{"compound": "Be1 Te2 Zn1", "space_group": "Pmc21, no. 26", "method": "DFT-r2SCAN", "volume [Å³ per atom]": 25.5}
{"compound": "Rb2HgSe", "space_group": "Fm-3m", "method": "vdW-DF", "remark": "without LO-TO splitting", "highest zone-center phonon frequency [cm⁻¹]": 88}
{"compound": "S2 Se4 Sn3", "space_group": "P3m1, no. 156", "method": "r²SCAN+rVV10", "formation energy [eV per atom]": -0.48}
{"compound": "B2 MnRh", "method": "MS-PBEl", "remark": "not the ground state", "theoretical band gap [eV]": 0.00}
{"compound": "Al1 In4 P2 Sb3", "space_group": "R3m, no. 160", "method": "PET-OMAD-S (machine-learned potential)", "volume [Å³ per atom]": 29.6}
{"compound": "RbIO3", "space_group": "R3m", "method": "DFT-PBEsol", "remark": "without LO-TO splitting", "highest zone-center phonon frequency [cm⁻¹]": 706}
{"compound": "HfSe2Cl2", "space_group": "P-1", "method": "GLLB-SC", "theoretical band gap [eV]": 2.52}
{"compound": "Cr1 Cu1 Te4", "space_group": "P2/m, no. 10", "system": "-1.5% biaxial strain in the (100) plane", "method": "DFT-r2SCAN", "lowest optical phonon at the zone centre (negative if imaginary) [cm⁻¹]": 50.83}